rev-vdW-DF2 predicts that HI* dissociation into H* and I* on PF3-covered Mo(110) (PF3 coverage 3.6 nm⁻²) (1.12 nm² cell) (remark: this method missed its lab check on clean surfaces' barriers; the saddle is mainly another motion than the bond's breaking) has an activation barrier from the adsorbed reactant of 0.06 eV and a reverse activation barrier from the separately adsorbed products of 2.45 eV.
rev-vdW-DF2 gives the reaction CHCCHC* → CCHCC* + H* on Ir(100) (remark: this method missed its lab check) an activation barrier from the adsorbed reactant of 1.05 eV.
RPBE//rev-vdW-DF2 gives the elementary step NH3* → NH2* + H* over Ru(10-15) in the presence of 1.8 adsorbed PhEt molecules per nm² (1.69 nm² cell, PhEt: ethylbenzene) an activation barrier from the adsorbed reactant of 1.16 eV and a reverse activation barrier from the separately adsorbed products of 1.67 eV.
r2SCAN+rVV10//rev-vdW-DF2 predicts that dissociation of adsorbed cyclo[C(CHCH2)CH(O)CHCHCH] into cyclo[C(CHCH)CH(O)CHCHCH]* and H* on Rh(100) (remark: the same calculation in rev-vdW-DF2 missed its lab check) has an activation barrier from the adsorbed reactant of 0.41 eV.